Relaxed structures from a DFT study of these cases:
- Cu on Ga's site with added H near the interface of amorphous HfO2 on amorphous InGaZnO4
- Cu on Ga's site near the interface of amorphous HfO2 on amorphous InGaZnO4

They can include metastable forms and reference structures, such as a clean host or a free molecule. Learned potentials proposed many of the starting structures, and made any amorphous part.

A periodic cell (CuGa19HHf40In20O160Zn20, charge -1), relaxed in r2SCAN:
261
Lattice="11 0 0 0 11 0 0 0 26.3517" pbc="T T T"
O 7.879 1.054 0.059
O 6.062 8.393 0.106
In 1.735 9.31 0.234
O 4.39 5.708 0.429
O 5.19 0.079 0.461
Ga 0.873 4.341 0.713
O 3.449 8.262 0.668
In 9.536 2.16 0.901
O 10.376 5.592 0.872
Zn 5.253 2.022 0.998
O 0.217 7.957 1.119
O 7.631 9.786 1.53
Zn 6.98 7.489 1.596
O 7.182 5.415 1.706
In 4.853 9.564 1.825
O 0.75 10.293 1.841
In 1.884 1.043 1.907
In 9.7 9.561 1.858
O 0.759 2.847 1.982
O 1.851 5.372 1.974
Zn 7.28 0.597 2.091
O 3.661 2.155 2.18
Ga 9.003 5.508 2.224
In 3.658 6.592 2.214
O 8.788 7.455 2.299
O 6.631 2.414 2.363
Ga 0.667 6.773 2.476
O 9.269 0.845 2.649
O 9.228 3.657 2.64
O 5.372 7.747 2.791
O 3.206 10.452 2.821
Zn 2.956 3.77 2.897
Zn 6.22 4.197 2.961
O 1.999 7.831 3.129
O 5.847 10.853 3.406
O 4.51 4.874 3.46
O 10.464 5.928 3.627
Ga 1.623 9.62 3.576
Zn 4.244 0.947 3.704
In 0.104 3.844 3.796
Zn 8.168 2.452 3.889
O 10.341 9.285 3.916
O 1.216 0.626 4.087
In 9.125 7.601 4.518
In 10.181 0.365 4.604
O 1.995 4.018 4.576
O 7.671 5.988 4.557
In 5.806 7.195 4.776
O 3.697 6.827 4.939
Ga 6.822 10.39 4.872
O 6.758 3.302 5.009
O 7.3 8.666 4.974
O 8.156 0.685 5.246
O 10.17 2.636 5.183
O 3.743 1.763 5.364
O 2.09 9.451 5.425
In 3.661 4.809 5.551
Ga 7.264 4.812 5.928
In 2.027 0.636 6.076
Zn 5.417 2.171 6.09
Ga 3.014 8.019 6.117
O 5.64 5.616 6.337
O 5.951 0.091 6.353
O 9.92 7.506 6.459
O 10.954 10.722 6.482
O 4.758 8.483 6.736
Zn 0.396 8.781 6.769
Ga 10.61 3.041 6.942
Ga 7.702 0.959 7.13
O 1.806 7.383 7.321
O 0.07 4.76 7.38
O 8.337 4.881 7.425
Ga 4.862 10.148 7.536
O 0.999 1.924 7.57
O 3.303 4.431 7.566
Ga 9.762 6.093 7.58
O 6.467 2.291 7.696
O 3.132 10.779 7.696
O 9.19 2.133 7.758
Zn 5.556 6.981 7.763
Zn 1.749 5.572 8.055
O 8.411 10.552 8.089
In 10.362 0.345 8.423
O 7.18 7.308 8.713
O 0.608 9.532 8.805
In 7.828 3.428 8.99
Zn 2.017 2.247 9.133
O 5.702 10.496 9.104
Ga 4.276 4.453 9.227
Ga 2.38 10.018 9.241
O 4.564 6.317 9.279
O 10.272 6.684 9.308
In 7.453 9.234 9.393
Zn 5.514 1.383 9.499
O 3.95 2.619 9.55
O 3.59 8.759 9.728
O 2.31 5.435 10.023
O 6.128 4.37 10.083
Ga 10.91 8.343 10.058
O 7.266 1.811 10.218
O 2.202 0.48 10.306
O 10.194 0.909 10.387
O 9.233 3.905 10.476
Ga 3.132 7.101 10.465
In 6.356 6.55 10.594
O 9.313 9.064 10.599
Ga 9.671 5.663 10.736
O 1.355 2.813 10.902
O 1.387 7.923 11.089
O 6.652 8.597 11.241
Cu 4.353 9.559 11.264
In 8.442 0.617 11.376
Zn 0.69 0.571 11.599
In 3.27 1.974 11.607
Ga 1.663 4.492 11.577
O 8.225 6.296 11.645
O 5.244 1.484 11.845
Zn 6.494 3.087 11.812
O 0.006 5.276 11.935
O 4.484 6.837 11.88
O 3.432 4.07 12.105
H 5.231 0.611 12.353
In 9.81 3.254 12.454
In 8.569 8.38 12.497
O 0.267 9.955 12.595
O 7.934 2.159 12.885
Ga 4.436 5.327 12.904
Ga 1.039 8.333 12.964
O 4.794 10.175 12.952
O 8.151 10.497 13.056
O 10.72 1.557 13.185
O 6.131 4.535 13.167
O 2.524 1.006 13.29
Zn 5.712 8.551 13.325
O 10.393 7.495 13.405
O 2.01 6.712 13.47
O 1.133 3.908 13.602
Zn 7.733 5.778 13.694
O 7.24 7.617 13.881
Zn 10.185 10.7 13.942
O 9.374 4.607 14.01
Hf 0.223 5.733 14.142
Zn 3.324 10.373 14.163
Hf 1.363 2.123 14.468
Hf 7.405 0.966 14.625
O 4.238 5.531 14.749
O 1.923 8.921 14.689
O 5.638 2.261 15.063
O 4.719 8.284 15.177
Hf 3.02 7.171 15.251
Hf 5.665 4.244 15.374
O 8.923 10.868 15.438
O 0.629 0.32 15.529
O 8.4 2.356 15.722
O 7.33 5.215 15.71
O 2.838 2.606 15.842
O 1.647 5.687 15.831
O 6.087 10.857 15.768
O 0.036 2.796 15.94
O 10.189 6.019 15.933
O 3.337 10.759 16.09
Hf 9.189 4.263 16.193
Hf 4.524 1.282 16.53
Hf 9.968 1.147 16.584
Hf 5.817 9.025 16.707
Hf 1.325 9.762 16.698
O 7.512 8.076 16.914
O 2.416 7.891 17.114
O 10.815 8.281 17.114
O 5.365 4.25 17.32
Hf 0.604 6.427 17.434
Hf 1.763 3.356 17.48
O 10.895 4.347 17.656
O 5.066 7.39 17.827
O 10.472 10.612 17.849
O 5.851 1.47 18.05
O 8.311 4.613 17.969
Hf 6.754 6.102 18.098
Hf 9.042 8.771 18.119
O 9.325 1.996 18.314
O 3.468 2.283 18.267
O 2.238 10.273 18.359
O 5.112 9.902 18.503
O 2.123 5.15 18.551
O 7.972 10.418 18.58
O 1.026 1.992 18.674
Hf 3.55 8.505 18.985
Hf 5.223 3.223 19.143
O 8.118 7.182 19.165
Hf 9.832 3.798 19.304
O 10.593 6.124 19.316
Hf 6.304 0.242 19.736
Hf 9.657 0.442 19.651
Hf 2.555 0.849 19.681
O 5.839 5.302 19.663
O 1.667 7.773 19.67
O 9.975 8.891 19.976
O 6.844 2.512 20.166
O 4.557 1.268 20.375
Hf 1.392 5.768 20.364
O 8.639 4.795 20.543
O 0.5 0.168 20.616
O 4.273 7.592 20.626
O 2.998 9.922 20.607
O 0.436 4.037 20.727
O 9.68 2.225 20.777
O 4.166 3.832 20.781
O 8.1 0.18 20.937
Hf 9.261 6.715 20.888
Hf 0.796 9.118 21.023
O 2.27 1.994 21.389
O 5.98 9.914 21.436
Hf 4.684 5.722 21.565
Hf 7.553 3.536 21.731
O 0.167 7.024 21.746
Hf 0.38 2.248 21.875
O 7.896 7.828 21.85
O 2.56 5.939 21.977
Hf 4.181 9.221 22.241
Hf 4.131 2.332 22.313
O 6.518 5.2 22.266
Hf 7.895 9.777 22.395
O 2.078 8.688 22.594
O 10.063 9.548 22.568
O 4.029 0.218 22.835
O 6.165 2.422 22.874
O 8.961 5.645 22.865
O 5.087 7.38 23.075
O 4.154 4.285 23.202
O 8.717 2.895 23.269
O 0.604 0.814 23.45
Hf 1.534 6.96 23.442
O 0.407 3.4 23.523
Hf 7.253 6.717 23.551
O 8.512 0.113 24.016
O 7.251 8.758 24.116
O 3.263 2.117 24.291
Hf 9.683 4.427 24.354
Hf 10.397 10.414 24.37
O 3.964 9.259 24.504
O 6.119 0.307 24.563
Hf 7.31 1.996 24.58
O 0.1 6.021 24.598
O 2.956 6.334 24.696
Hf 4.122 0.236 24.863
O 5.897 5.832 24.876
O 0.614 8.629 24.882
Hf 1.197 2.058 25.001
Hf 3.998 4.343 25.167
O 8.489 6.351 25.261
Hf 4.586 7.412 25.311
O 8.227 3.614 25.616
O 5.566 3.061 25.726
Hf 7.267 10.024 25.79
O 10.791 0.803 25.92
O 10.738 3.336 25.924
Hf 10.156 7.273 25.865
O 9.301 9.25 25.906
O 2.255 3.689 26
O 2.379 0.381 26.105
Zn 6.828 4.823 26.26

A periodic cell (CuGa19HHf40In20O160Zn20, net moment 1 μB), relaxed in r2SCAN:
261
Lattice="11 0 0 0 11 0 0 0 26.3517" pbc="T T T"
O 7.872 1.047 0.06
O 6.057 8.394 0.105
In 1.728 9.315 0.234
O 4.393 5.7 0.424
O 5.19 0.078 0.466
Ga 0.878 4.337 0.718
O 3.442 8.261 0.662
In 9.528 2.162 0.882
O 10.388 5.599 0.883
Zn 5.242 2.02 0.983
O 0.212 7.961 1.125
O 7.63 9.778 1.536
Zn 6.978 7.482 1.581
O 7.185 5.414 1.687
In 4.853 9.556 1.819
In 1.884 1.044 1.897
In 9.697 9.548 1.858
O 0.745 10.294 1.853
O 0.764 2.847 1.99
O 1.852 5.365 1.99
Zn 7.263 0.584 2.089
O 3.661 2.158 2.186
Ga 9.003 5.508 2.224
In 3.647 6.592 2.185
O 8.778 7.447 2.312
O 6.612 2.407 2.361
Ga 0.662 6.771 2.48
O 9.233 3.663 2.633
O 9.248 0.875 2.663
O 5.362 7.733 2.781
O 3.209 10.448 2.816
Zn 2.961 3.775 2.907
Zn 6.198 4.199 2.904
O 1.999 7.825 3.139
O 5.848 10.839 3.435
O 4.52 4.885 3.479
O 10.466 5.927 3.641
Ga 1.637 9.618 3.577
Zn 4.242 0.941 3.692
Zn 8.162 2.441 3.833
In 0.105 3.841 3.796
O 10.315 9.284 3.926
O 1.224 0.612 4.095
O 7.672 5.955 4.545
In 9.11 7.593 4.52
In 10.183 0.364 4.592
O 1.999 3.991 4.594
In 5.793 7.128 4.739
Ga 6.804 10.347 4.902
O 6.797 3.251 5.023
O 3.689 6.808 4.985
O 7.265 8.617 5.01
O 8.152 0.642 5.247
O 10.188 2.623 5.194
O 3.754 1.734 5.375
O 2.091 9.443 5.442
In 3.647 4.788 5.58
Ga 7.277 4.78 5.916
Zn 5.45 2.148 6.026
In 2.029 0.626 6.079
Ga 3.003 8.007 6.146
O 5.644 5.565 6.335
O 5.971 0.051 6.422
O 9.899 7.513 6.472
O 10.95 10.725 6.489
O 4.739 8.466 6.786
Zn 0.384 8.784 6.757
Ga 10.624 3.044 6.944
Ga 7.747 0.979 7.086
O 0.079 4.758 7.392
O 8.341 4.867 7.422
O 1.783 7.394 7.355
O 1.001 1.914 7.598
O 3.287 4.424 7.61
Ga 9.764 6.085 7.577
Ga 4.843 10.117 7.567
O 6.478 2.284 7.674
Zn 5.575 6.944 7.733
O 3.138 10.803 7.728
O 9.188 2.147 7.769
Zn 1.742 5.585 8.085
O 8.42 10.593 8.101
In 10.389 0.369 8.427
O 7.21 7.264 8.688
O 0.601 9.55 8.827
In 7.814 3.44 8.997
Zn 2.034 2.255 9.148
O 5.658 10.469 9.2
Zn 5.516 1.451 9.266
Ga 4.226 4.503 9.283
O 4.568 6.374 9.274
O 10.285 6.672 9.305
In 7.609 9.166 9.307
Ga 2.364 10.023 9.259
O 3.978 2.61 9.59
O 3.583 8.808 9.782
O 6.109 4.405 10.068
O 2.378 5.416 10.055
Ga 10.941 8.319 10.062
O 2.26 0.474 10.348
O 7.124 1.836 10.26
O 10.164 0.92 10.389
O 9.177 3.919 10.503
Ga 3.155 7.138 10.495
In 6.356 6.56 10.576
O 9.339 9.028 10.601
Ga 9.653 5.675 10.741
O 1.387 2.797 10.915
Cu 4.937 9.753 10.906
O 1.407 7.899 11.092
O 6.64 8.716 11.131
In 8.395 0.671 11.365
Zn 0.694 0.611 11.584
In 3.348 1.944 11.607
Ga 1.675 4.474 11.613
O 8.21 6.37 11.617
Zn 6.521 3.164 11.802
O 0.001 5.268 11.918
O 4.535 6.819 11.873
O 3.447 4.056 12.122
O 5.287 1.664 12.332
In 9.842 3.27 12.474
In 8.561 8.429 12.518
O 0.303 9.965 12.57
O 4.33 9.627 12.656
O 7.989 2.195 12.871
Ga 4.445 5.316 12.911
Ga 1.047 8.333 12.965
O 8.14 10.517 13.026
O 10.762 1.564 13.173
O 6.158 4.578 13.179
O 2.583 1.025 13.307
H 5.126 1.804 13.285
Zn 5.529 8.367 13.348
O 10.382 7.507 13.388
O 2.012 6.707 13.462
O 1.127 3.919 13.592
Zn 7.739 5.806 13.712
O 7.179 7.635 13.816
Zn 10.245 10.718 13.933
O 9.369 4.638 14.006
Hf 0.216 5.747 14.146
Zn 3.282 10.327 14.092
Hf 1.389 2.128 14.47
Hf 7.439 0.969 14.601
O 4.241 5.541 14.75
O 1.866 8.889 14.72
O 5.621 2.276 15.029
O 4.698 8.277 15.218
Hf 2.997 7.165 15.267
Hf 5.67 4.265 15.387
O 8.958 10.884 15.4
O 0.649 0.335 15.519
O 8.404 2.368 15.714
O 7.331 5.243 15.719
O 6.097 10.859 15.7
O 2.854 2.625 15.837
O 1.638 5.68 15.832
O 0.049 2.809 15.928
O 10.187 6.033 15.933
O 3.357 10.753 16.016
Hf 9.189 4.278 16.202
Hf 4.512 1.282 16.511
Hf 9.982 1.164 16.579
Hf 5.827 9.045 16.71
Hf 1.312 9.76 16.695
O 7.519 8.09 16.898
O 2.409 7.883 17.127
O 10.812 8.283 17.119
O 5.362 4.253 17.319
Hf 0.601 6.432 17.448
Hf 1.764 3.368 17.479
O 10.89 4.352 17.652
O 5.081 7.399 17.832
O 10.482 10.619 17.829
O 5.845 1.466 18.025
O 8.31 4.613 17.971
Hf 6.753 6.109 18.107
Hf 9.04 8.773 18.118
O 9.326 1.998 18.306
O 3.465 2.282 18.255
O 2.267 10.289 18.325
O 5.115 9.91 18.488
O 2.12 5.154 18.551
O 7.972 10.425 18.561
O 1.022 2 18.664
Hf 3.553 8.505 18.982
Hf 5.219 3.216 19.138
O 8.118 7.188 19.164
Hf 9.834 3.795 19.306
O 10.59 6.129 19.317
Hf 9.662 0.437 19.644
Hf 6.308 0.247 19.729
Hf 2.555 0.851 19.672
O 5.841 5.297 19.663
O 1.663 7.778 19.666
O 9.975 8.916 19.969
O 6.843 2.5 20.152
O 4.556 1.269 20.361
Hf 1.391 5.772 20.37
O 8.64 4.79 20.546
O 0.509 0.17 20.605
O 4.272 7.592 20.622
O 2.995 9.922 20.594
O 0.435 4.04 20.726
O 9.684 2.218 20.77
O 4.168 3.83 20.777
O 8.103 0.176 20.926
Hf 9.26 6.71 20.893
Hf 0.796 9.121 21.022
O 2.271 1.996 21.382
O 5.979 9.919 21.427
Hf 4.685 5.72 21.563
Hf 7.541 3.53 21.722
O 0.167 7.028 21.744
O 7.893 7.83 21.843
Hf 0.382 2.244 21.87
O 2.561 5.941 21.977
Hf 4.181 9.221 22.233
Hf 4.127 2.331 22.308
O 6.521 5.2 22.264
Hf 7.894 9.779 22.388
O 2.079 8.691 22.591
O 10.062 9.55 22.566
O 4.026 0.218 22.83
O 6.163 2.414 22.868
O 8.968 5.659 22.866
O 5.087 7.381 23.07
O 4.154 4.284 23.197
O 8.709 2.903 23.26
O 0.604 0.813 23.448
Hf 1.535 6.964 23.442
O 0.406 3.398 23.52
Hf 7.256 6.719 23.547
O 8.511 0.117 24.013
O 7.255 8.758 24.113
O 3.261 2.117 24.289
Hf 9.689 4.424 24.345
Hf 10.395 10.415 24.366
O 3.964 9.258 24.499
O 6.117 0.302 24.562
Hf 7.309 1.991 24.573
O 0.102 6.02 24.598
O 2.956 6.333 24.695
Hf 4.121 0.233 24.856
O 5.898 5.834 24.869
O 0.613 8.628 24.882
Hf 1.198 2.061 24.998
Hf 4 4.34 25.162
O 8.489 6.343 25.267
Hf 4.586 7.413 25.298
O 8.241 3.597 25.619
O 5.571 3.059 25.717
Hf 7.268 10.021 25.788
O 10.79 0.806 25.92
O 10.746 3.342 25.924
Hf 10.158 7.269 25.864
O 9.3 9.248 25.907
O 2.261 3.685 26.006
O 2.38 0.38 26.107
Zn 6.848 4.825 26.235

A periodic cell (CuGa19HHf40In20O160Zn20, net moment 1 μB), relaxed in r2SCAN:
261
Lattice="11 0 0 0 11 0 0 0 26.3517" pbc="T T T"
O 7.873 1.054 0.061
O 6.056 8.396 0.107
In 1.728 9.316 0.234
O 4.385 5.709 0.428
O 5.19 0.082 0.464
Ga 0.87 4.343 0.715
O 3.443 8.268 0.668
In 9.533 2.161 0.897
O 10.377 5.597 0.882
Zn 5.248 2.023 0.992
O 0.214 7.963 1.124
O 7.63 9.783 1.534
Zn 6.982 7.493 1.59
O 7.183 5.42 1.698
In 4.855 9.565 1.825
In 1.89 1.047 1.905
In 9.7 9.562 1.864
O 0.752 10.296 1.851
O 0.759 2.848 1.984
O 1.85 5.372 1.983
Zn 7.273 0.593 2.091
O 3.665 2.161 2.188
Ga 9.001 5.51 2.234
In 3.651 6.6 2.202
O 8.786 7.455 2.309
O 6.621 2.412 2.368
Ga 0.664 6.777 2.48
O 9.228 3.66 2.648
O 9.261 0.857 2.656
O 5.37 7.745 2.788
O 3.216 10.458 2.824
Zn 2.958 3.78 2.893
Zn 6.209 4.201 2.927
O 1.999 7.831 3.139
O 5.855 10.85 3.426
O 4.518 4.884 3.466
O 10.468 5.932 3.639
Ga 1.639 9.626 3.577
Zn 4.254 0.955 3.704
In 0.109 3.846 3.795
Zn 8.154 2.448 3.868
O 10.328 9.291 3.929
O 1.229 0.623 4.092
O 7.679 5.972 4.546
In 9.123 7.601 4.52
In 10.191 0.374 4.601
O 2.005 4.001 4.584
In 5.809 7.163 4.756
Ga 6.829 10.373 4.885
O 6.772 3.273 5.035
O 3.701 6.821 4.959
O 7.288 8.643 5.005
O 8.162 0.673 5.25
O 10.202 2.63 5.194
O 3.762 1.746 5.385
O 2.104 9.453 5.435
In 3.666 4.798 5.552
Ga 7.281 4.797 5.919
In 2.039 0.636 6.079
Zn 5.429 2.164 6.113
Ga 3.008 8.01 6.126
O 5.654 5.598 6.337
O 5.98 0.059 6.397
O 9.909 7.519 6.475
O 10.975 10.734 6.488
O 4.746 8.459 6.78
Zn 0.394 8.792 6.758
Ga 10.64 3.047 6.944
Ga 7.737 0.977 7.115
O 1.8 7.404 7.349
O 0.098 4.763 7.392
O 8.363 4.864 7.412
Ga 4.86 10.131 7.527
O 1.019 1.922 7.604
O 3.325 4.482 7.583
Ga 9.782 6.083 7.57
O 6.475 2.255 7.721
O 3.151 10.785 7.721
O 9.212 2.139 7.755
Zn 5.54 6.941 7.759
Zn 1.762 5.591 8.078
O 8.457 10.56 8.064
In 10.402 0.384 8.425
O 7.204 7.228 8.689
O 0.603 9.542 8.82
In 7.834 3.425 8.985
O 5.725 10.383 9.145
Zn 2.056 2.223 9.164
Ga 4.285 4.453 9.24
Ga 2.364 10.023 9.245
O 4.576 6.346 9.336
O 10.286 6.694 9.303
In 7.651 9.127 9.267
O 3.965 2.616 9.529
Zn 5.544 1.379 9.586
O 3.557 8.795 9.814
O 6.129 4.36 10.049
O 2.327 5.441 10.056
Ga 10.944 8.332 10.066
O 7.337 1.778 10.189
O 2.267 0.452 10.349
O 10.215 0.897 10.404
O 9.238 3.92 10.464
Ga 3.133 7.114 10.501
In 6.388 6.502 10.571
O 9.339 9.04 10.619
Ga 9.697 5.668 10.732
Cu 5.018 9.644 10.785
O 1.41 2.767 10.946
O 1.396 7.91 11.118
O 6.668 8.686 11.129
In 8.452 0.57 11.373
Zn 0.73 0.597 11.602
In 3.373 1.945 11.633
Ga 1.688 4.457 11.599
O 8.238 6.345 11.606
O 5.291 1.283 11.754
Zn 6.42 2.941 11.847
O 0.02 5.252 11.931
O 4.537 6.896 11.941
O 3.49 4.073 12.067
In 9.799 3.227 12.418
In 8.576 8.393 12.54
O 0.29 9.964 12.599
H 4.963 10.796 12.608
O 4.542 9.891 12.704
O 7.954 2.125 12.88
Ga 4.472 5.315 12.897
Ga 1.014 8.322 12.982
O 6.146 4.494 13.129
O 8.146 10.466 13.057
O 10.761 1.573 13.186
O 2.592 0.986 13.328
Zn 5.54 8.294 13.331
O 10.376 7.477 13.398
O 2.007 6.711 13.484
O 1.21 3.922 13.588
Zn 7.746 5.723 13.654
O 7.188 7.556 13.8
O 9.393 4.582 13.982
Zn 10.238 10.723 13.959
Hf 0.228 5.704 14.135
Zn 3.198 10.321 14.196
Hf 1.397 2.136 14.462
Hf 7.435 0.974 14.626
O 4.258 5.542 14.734
O 1.872 8.892 14.714
O 5.662 2.263 15.06
O 4.663 8.304 15.129
Hf 2.99 7.135 15.277
Hf 5.668 4.239 15.379
O 8.964 10.889 15.429
O 0.667 0.323 15.536
O 8.427 2.363 15.725
O 7.339 5.203 15.659
O 6.089 10.84 15.697
O 2.869 2.612 15.836
O 1.643 5.645 15.844
O 0.078 2.81 15.924
O 10.19 6.016 15.909
O 3.383 10.72 16.094
Hf 9.177 4.273 16.192
Hf 4.522 1.285 16.517
Hf 10.003 1.17 16.592
Hf 5.773 9.043 16.693
Hf 1.273 9.742 16.733
O 7.471 8.105 16.902
O 2.371 7.877 17.12
O 10.776 8.268 17.123
O 5.377 4.264 17.318
Hf 0.577 6.415 17.443
Hf 1.761 3.366 17.469
O 10.873 4.343 17.652
O 5.02 7.385 17.779
O 10.472 10.611 17.841
O 5.839 1.463 18.033
O 8.288 4.635 17.953
Hf 6.721 6.113 18.111
Hf 9.008 8.776 18.124
O 9.32 2.002 18.309
O 3.462 2.293 18.261
O 2.229 10.269 18.354
O 5.112 9.89 18.498
O 1.02 1.98 18.634
O 2.1 5.155 18.552
O 7.964 10.436 18.578
Hf 3.529 8.503 18.991
Hf 5.212 3.22 19.143
O 8.089 7.194 19.164
Hf 9.813 3.806 19.308
O 10.572 6.124 19.313
Hf 6.295 0.241 19.741
Hf 9.642 0.446 19.652
Hf 2.545 0.853 19.676
O 5.815 5.314 19.664
O 1.647 7.778 19.674
O 9.954 8.902 19.972
O 6.835 2.512 20.156
O 4.547 1.271 20.363
Hf 1.374 5.774 20.372
O 8.612 4.801 20.535
O 0.489 0.174 20.609
O 4.26 7.593 20.62
O 2.991 9.928 20.601
O 0.42 4.037 20.717
O 9.666 2.229 20.774
O 4.162 3.831 20.781
O 8.089 0.185 20.939
Hf 9.244 6.717 20.892
Hf 0.773 9.124 21.03
O 2.258 1.999 21.378
O 5.97 9.917 21.431
Hf 4.67 5.724 21.573
Hf 7.538 3.534 21.733
O 0.151 7.024 21.745
O 7.883 7.832 21.849
Hf 0.368 2.247 21.875
O 2.546 5.94 21.978
Hf 4.169 9.226 22.24
Hf 4.119 2.334 22.313
O 6.507 5.201 22.265
Hf 7.885 9.78 22.398
O 2.066 8.691 22.589
O 10.058 9.55 22.564
O 4.021 0.221 22.833
O 6.154 2.421 22.87
O 8.952 5.647 22.861
O 5.076 7.383 23.071
O 4.142 4.287 23.202
O 8.705 2.897 23.267
O 0.597 0.816 23.448
Hf 1.524 6.965 23.448
O 0.399 3.402 23.519
Hf 7.245 6.718 23.55
O 8.507 0.112 24.017
O 7.243 8.758 24.116
O 3.254 2.118 24.288
Hf 9.678 4.427 24.351
Hf 10.391 10.415 24.372
O 3.954 9.262 24.502
O 6.114 0.306 24.561
Hf 7.3 1.998 24.582
O 0.091 6.023 24.599
O 2.948 6.34 24.697
Hf 4.117 0.238 24.862
O 5.888 5.835 24.872
O 0.608 8.628 24.883
Hf 1.192 2.061 25
Hf 3.995 4.346 25.168
O 8.482 6.348 25.262
Hf 4.579 7.418 25.308
O 8.226 3.611 25.618
O 5.562 3.06 25.721
Hf 7.264 10.025 25.791
O 10.788 0.802 25.92
O 10.736 3.34 25.924
Hf 10.15 7.272 25.87
O 9.296 9.249 25.907
O 2.253 3.69 26.002
O 2.377 0.385 26.108
Zn 6.84 4.837 26.247
